| crystal | space group | functional | result |
|---|---|---|---|
| ZnGeF4 | P-1 | r²SCAN+rVV10 shifted to the HSE06 gap | long-wavelength index of refraction 1.67; optical dielectric constant 2.77; 589 nm refractive index 1.69; long-wavelength birefringence 0.064; optical birefringence at 589 nm 0.073; Abbe number 37 |
| KHg2AlS4 | I222 | r²SCAN+rVV10 shifted to the HSE06 gap | long-wavelength index of refraction 2.29; optical dielectric constant 5.24; 589 nm refractive index 2.42; long-wavelength birefringence 0.365; optical birefringence at 589 nm 0.430; threshold energy for direct absorption of 1 per micrometer 3.11 eV |
| YAs3S6 | P2_1/m | r²SCAN+rVV10 shifted to the HSE06 gap | long-wavelength index of refraction 3.08; optical dielectric constant 9.46; 589 nm refractive index 3.67; long-wavelength birefringence 0.476; optical birefringence at 589 nm 1.009; threshold energy for direct absorption of 1 per micrometer 1.83 eV |
| Rb2TiW3O12 | C2 | r²SCAN shifted to the HSE06 gap | long-wavelength index of refraction 2.09; optical dielectric constant 4.37; 589 nm refractive index 2.17; long-wavelength birefringence 0.118; optical birefringence at 589 nm 0.138; Abbe number 20 |
| Sc2S3 | R-3 | r²SCAN shifted to the HSE06 gap | long-wavelength index of refraction 2.56; optical dielectric constant 6.58; 589 nm refractive index 2.80; long-wavelength birefringence 0.047; optical birefringence at 589 nm 0.045; threshold energy for direct absorption of 1 per micrometer 2.92 eV |
| Sr2ZnBi2 | Pbcm | r²SCAN+rVV10 shifted to the HSE06 gap | long-wavelength index of refraction 3.58; optical dielectric constant 12.8; 589 nm refractive index 4.94; long-wavelength birefringence 0.573; optical birefringence at 589 nm 0.250; threshold energy for direct absorption of 1 per micrometer 0.89 eV |
| Tl2CeBr6 | R-3 | r²SCAN+rVV10 shifted to the HSE06 gap | long-wavelength index of refraction 2.11; optical dielectric constant 4.46; 589 nm refractive index 2.28; long-wavelength birefringence 0.063; optical birefringence at 589 nm 0.087; threshold energy for direct absorption of 1 per micrometer 2.54 eV |
| Tl5I4Br | Immm | r²SCAN+rVV10 shifted to the HSE06 gap | long-wavelength index of refraction 2.36; optical dielectric constant 5.59; 589 nm refractive index 2.55; long-wavelength birefringence 0.004; optical birefringence at 589 nm 0.006; threshold energy for direct absorption of 1 per micrometer 2.66 eV |
| C6H8N2O6 | P-1 | r²SCAN+rVV10 shifted to the HSE06 gap | long-wavelength index of refraction 1.68; optical dielectric constant 2.81; 589 nm refractive index 1.71; long-wavelength birefringence 0.355; optical birefringence at 589 nm 0.386; Abbe number 30 |
| Sr2MnCl6 | P2_1/c | r²SCAN+U+rVV10 shifted to the HSE06 gap | long-wavelength index of refraction 1.77; optical dielectric constant 3.12; 589 nm refractive index 1.79; long-wavelength birefringence 0.018; optical birefringence at 589 nm 0.019; Abbe number 46 |
| NpCm2N4 | Pbam | r²SCAN shifted to the HSE06 gap | long-wavelength index of refraction 3.02; optical dielectric constant 9.12; 589 nm refractive index 3.47; long-wavelength birefringence 0.054; optical birefringence at 589 nm 0.066; threshold energy for direct absorption of 1 per micrometer 2.06 eV |
| Pr2SnS5 | Pbam | r²SCAN shifted to the HSE06 gap | long-wavelength index of refraction 2.97; optical dielectric constant 8.85; 589 nm refractive index 3.10; long-wavelength birefringence 0.059; optical birefringence at 589 nm 0.201; threshold energy for direct absorption of 1 per micrometer 0.75 eV |
| C30H22Co2N4O10 | P-1 | r²SCAN+rVV10 shifted to the HSE06 gap | long-wavelength index of refraction 1.80; optical dielectric constant 3.25; 589 nm refractive index 1.85; long-wavelength birefringence 0.277; optical birefringence at 589 nm 0.313; Abbe number 21 |
| Rb2Np2O7 | Imma | r²SCAN shifted to the HSE06 gap | long-wavelength index of refraction 1.99; optical dielectric constant 3.95; 589 nm refractive index 2.05; long-wavelength birefringence 0.036; optical birefringence at 589 nm 0.035; Abbe number 23 |
| C4H4N2O2 | Pbca | r²SCAN+rVV10 shifted to the HSE06 gap | long-wavelength index of refraction 1.62; optical dielectric constant 2.64; 589 nm refractive index 1.64; long-wavelength birefringence 0.221; optical birefringence at 589 nm 0.232; Abbe number 57 |
| Na6PtAs2 | R-3m | r²SCAN shifted to the HSE06 gap | long-wavelength index of refraction 2.97; optical dielectric constant 8.82; 589 nm refractive index 3.08; long-wavelength birefringence 0.778; optical birefringence at 589 nm 0.703; threshold energy for direct absorption of 1 per micrometer 0.94 eV |
| Sr4MnF10 | I4/m | r²SCAN+U shifted to the HSE06 gap | long-wavelength index of refraction 1.48; optical dielectric constant 2.19; 589 nm refractive index 1.49; long-wavelength birefringence 0.000; optical birefringence at 589 nm 0.000; Abbe number 96 |
| C14H16N2S4 | C2/c | r²SCAN+rVV10 shifted to the HSE06 gap | long-wavelength index of refraction 1.85; optical dielectric constant 3.43; 589 nm refractive index 1.90; long-wavelength birefringence 0.150; optical birefringence at 589 nm 0.170; Abbe number 26 |
| RaTcH9 | P6_3/mmc | r²SCAN shifted to the HSE06 gap | long-wavelength index of refraction 1.92; optical dielectric constant 3.68; 589 nm refractive index 1.96; long-wavelength birefringence 0.051; optical birefringence at 589 nm 0.058; Abbe number 31 |
| CrIrI6 | C2 | r²SCAN+U+rVV10 shifted to the HSE06 gap | long-wavelength index of refraction 2.58; optical dielectric constant 6.68; 589 nm refractive index 3.06; long-wavelength birefringence 0.170; optical birefringence at 589 nm 0.575; threshold energy for direct absorption of 1 per micrometer 1.88 eV |
| MnSO3 | P21/c | r²SCAN+U shifted to the HSE06 gap | long-wavelength index of refraction 1.75; optical dielectric constant 3.06; 589 nm refractive index 1.77; long-wavelength birefringence 0.071; optical birefringence at 589 nm 0.075; Abbe number 45 |
| CsLiSrBr4 | P2_1/m | r²SCAN+rVV10 shifted to the HSE06 gap | long-wavelength index of refraction 1.74; optical dielectric constant 3.01; 589 nm refractive index 1.76; long-wavelength birefringence 0.022; optical birefringence at 589 nm 0.022; Abbe number 37 |
| RbNaBr2 | R-3m | r²SCAN+rVV10 shifted to the HSE06 gap | long-wavelength index of refraction 1.65; optical dielectric constant 2.73; 589 nm refractive index 1.68; long-wavelength birefringence 0.007; optical birefringence at 589 nm 0.008; Abbe number 37 |
| Mg3PN | R-3c | r²SCAN shifted to the HSE06 gap | long-wavelength index of refraction 2.73; optical dielectric constant 7.44; 589 nm refractive index 2.98; long-wavelength birefringence 0.017; optical birefringence at 589 nm 0.020; threshold energy for direct absorption of 1 per micrometer 2.53 eV |